- α-Al2O3 (space group R-3c), hafnium-for-aluminum substitution (HfAl), charge 0, spin 1/2, about C3 symmetry, nucleus: O with 3 Al at 1.83 to 1.96 Å and 1 Hf at 2.03 Å, 2.03 Å from the atom with the most spin, mean of 3 alike: HSE06 isotropic ¹⁷O hyperfine coupling a 1.55 MHz, axial ¹⁷O hyperfine coupling b (A∥ = a + 2b) -3.32 MHz, quadrupole coupling eQVzz/h of ¹⁷O 2.57 MHz, field-gradient asymmetry η 0.89, net spin on the atom (in its Voronoi cell) 0.044 electrons, net p spin on the atom (in its PAW sphere) 0.006 electrons
- reaction TiCpCl3(g) + 21/2 SiH2Cl2(g) → TiSi2(s) + CpH(g) + 7 SiHCl3(g) + 3/2 SiCl2(g) + 13/2 H2(g): rev-vdW-DF2 (remark: this method missed its lab check, putting depositions too far uphill) electronic reaction energy 2.25 eV, reaction free energy with each gas at 1 bar (200 °C) -0.18 eV, reaction free energy with each gas at 1 bar (300 °C) -0.62 eV, reaction free energy with each gas at 1 bar (400 °C) -1.07 eV
- clean Cu(111) vs. methylated amorphous SiO2 as a proxy for SiOCH, with Si-CH3 and OH densities of 2.8 and 1.4 nm⁻², initial uptake of RuO4 after the inhibitor hexafluoroacetylacetone (enol) (100 Pa; a full layer wherever it stays), precursor partial pressure 10 Pa: transition-state theory on optB88-vdW//r²SCAN+rVV10 (no better than guessing on published processes) (remark: r2SCAN+rVV10 missed its lab check on sticking probabilities; first steps on ideal surfaces, not a film's selectivity; one patch of a glass that a learned potential made; the slab may have a lower form; this approach missed its lab check on selectivity; uptake on Cu(111) may be too high; uptake on SiOCH may be too low) log10 of the uptake rate on Cu(111) over that on SiOCH (150 °C) 12.0, log10 of the uptake rate on Cu(111) over that on SiOCH (250 °C) 10.5, log10 of the uptake rate on Cu(111) over that on SiOCH (350 °C) 9.5
- OsAl (space group Pm-3m), 0.2 at.% excess Os: PBEsol + transition-state theory with r²SCAN vibrations (remark: the same calculation in r2SCAN missed its lab check on diffusion in compounds; a lower path may exist) Arrhenius activation energy at 300 °C of the net-transport (not tracer) diffusivity of whole formula units 4.95 eV, log10 of the net-transport (not tracer) diffusivity of whole formula units in cm²/s at 100 °C -66.7, log10 of the net-transport (not tracer) diffusivity of whole formula units in cm²/s at 300 °C -43.9, log10 of the net-transport (not tracer) diffusivity of whole formula units in cm²/s at 400 °C -37.4